monoclinic AuTeSe [P2/c]; r2SCAN+rVV10; CIELAB lightness L* 84; CIELAB a* -2; b* (CIELAB color) 9; chroma C* 9
tetragonal calcium iridium indium carbide (Ca$_{2}$IrInC) [P4/mmm]; DFT-r2SCAN; mean Bader charge on calcium atoms 1.38 e; mean Bader charge on iridium atoms -0.76 e; mean Bader charge on indium atoms -0.75 e; mean Bader charge on carbon atoms -1.24 e
triclinic bismuth gold chloride (BiAuCl$_{6}$) [P$\bar{1}$]; r2SCAN+rVV10; elastic constant C$_{44}$ 8.1 GPa; elastic constant C$_{55}$ 5.5 GPa; elastic constant C$_{66}$ 15.8 GPa; elastic constant C$_{14}$ -1.4 GPa; elastic constant C$_{15}$ 1.0 GPa; elastic constant C$_{16}$ -1.2 GPa
SrIn2NpF8 [Pmmm]; DFT-HSE06; calculated direct band gap 2.03 eV
hexagonal GeVS$_{2}$ [P6$_{3}$/mmc]; DFT-r2SCAN; unscreened free-carrier plasma energy ħω_p 3.95 eV; unscreened plasma energy (minimum over polarisation directions) 2.10 eV; lowest volume plasmon energy E$_{p}$ 8.05 eV; solar absorptance α$_{s}$ (opaque) 47 %; visible light transmittance of a 10 nm film 25 %; spectral extent of optical hyperbolicity 0.22 eV
orthorhombic CaGaB$_{3}$O$_{7}$ [Cmme]; DFT-r2SCAN; minimum boron–oxygen bond distance d$_{min}$ 1.40 Å; minimum gallium–oxygen bond distance d$_{min}$ 1.89 Å; minimum calcium–oxygen bond distance d$_{min}$ 2.48 Å
monoclinic chromium bromide (CrBr$_{2}$) [C2/m]; r2SCAN+U+rVV10; absolute value of the nuclear quadrupole coupling constant of bromine 90.3 MHz; highest ν$_{NQR}$(Br) 45.8 MHz
Sn2SiF8 [C2/m]; DFT-HSE06; calculated band gap 5.34 eV
Y8CO4N3 [R-3m]; DFT-r2SCAN; modulus of elasticity in shear 110 GPa; modulus of elasticity 269 GPa; Poisson ratio 0.22; volumetric mass density 5.96 g/cm³; bulk modulus (K) 158 GPa; A$_{U}$ 0.03
orthorhombic PaI$_{2}$Br$_{2}$ [Pbam]; r2SCAN+rVV10; minimum protactinium–bromine bond distance d$_{min}$ 2.70 Å; minimum protactinium–iodine bond distance d$_{min}$ 3.09 Å
orthorhombic intermetallic Ti$_{6}$Mn$_{5}$Pt [Immm]; DFT-r2SCAN; V/N 13.8 Å3/atom
orthorhombic niobium nickel telluride (NbNiTe$_{5}$) [Cmcm]; r2SCAN+rVV10; density of states at the Fermi energy 0.27 per eV per atom
BaPt6B4 [P-3m1]; DFT-r2SCAN; ħω_p 4.11 eV; root-mean-square Fermi velocity 6.17 ×10⁵ m/s; bulk resistivity × electron mean free path 18.7 ×10⁻¹⁶ Ω m²; min. plasma freq. 4.03 eV; ħω_p (max) 4.26 eV; figure of merit ρλ along the optimal transport axis 17.8 ×10⁻¹⁶ Ω m²
tetragonal intermetallic FeCo$_{3}$ [P4/mmm]; DFT-r2SCAN; spectral extent of optical hyperbolicity 0.00 eV; avg. Im ε$_{inter}$ for λ from 800 to 2500 nm 30
monoclinic ordered Sr$_{0.5}$Ca$_{0.5}$Sb$_{2}$ [Pm]; r2SCAN+rVV10; absolute value of the nuclear quadrupole coupling constant of calcium 0.960 MHz; highest ν$_{NQR}$(Ca) 0.205 MHz
Fr5IrO6 [C2/m]; DFT-r2SCAN; density of states at the Fermi energy 0.44 per eV per atom
orthorhombic lithium palladium oxide (Li$_{2}$PdO$_{2}$) [Immm]; DFT-r2SCAN; ⟨V$_{Bader}$⟩(Li) 3.0 Å^3; ⟨V$_{Bader}$⟩(Pd) 18.9 Å^3; ⟨V$_{Bader}$⟩(O) 13.3 Å^3
trigonal indium rhodium iridium oxide (InRhIrO$_{6}$) [P$\bar{3}$1c]; DFT-r2SCAN; V/N 11.5 Å3/atom
tetragonal intermetallic BaPtAuZn$_{2}$ [I4mm]; DFT-r2SCAN; ε″ (interband, 0.5 eV) 21; ε″ (interband, 0.75 eV) 21; ε″ (interband, 1 eV) 26; ε″ (interband, 1.25 eV) 26; ε″ (interband, 1.5 eV) 21; ε″ (interband, 2 eV) 13
tetragonal intermetallic Zr$_{3}$Ni$_{4}$Bi$_{4}$ [I$\bar{4}$2m]; r2SCAN shifted to the HSE06 gap; refractive index in the long-wavelength limit 4.39; clamped-ion dielectric permittivity ε(∞) 19.2; refractive index at 589 nm 5.54; Δn (long-wavelength limit) 0.053; birefringence at 589 nm 1.064; threshold energy for direct absorption of 1 per micrometer 1.34 eV
orthorhombic zirconium gallium silicide (Zr$_{5}$Ga$_{2}$Si$_{2}$) [Cmce]; DFT-r2SCAN; density of states at the Fermi energy 0.62 per eV per atom
triclinic Rb$_{4}$GeTcS$_{6}$ [P1]; r2SCAN+rVV10; effective mass of electrons 9.90 m₀
rhombohedral Ac$_{2}$GeBr$_{2}$ [R$\bar{3}$m]; r2SCAN+rVV10 shifted to the HSE06 gap; calculated absorption threshold measured from the band-gap energy 0.03 eV; threshold energy for direct absorption of 10 per micrometer 1.01 eV; α$_{dir}$(589 nm) 16 per μm; theoretical maximum power conversion efficiency of a 0.5 μm thick solar cell from direct absorption 29.9 %
rhombohedral HoB$_{6}$O$_{9}$(OH)$_{3}$ [R3c]; DFT-HSE06 (remark: 4f levels left out); calculated direct band gap 7.98 eV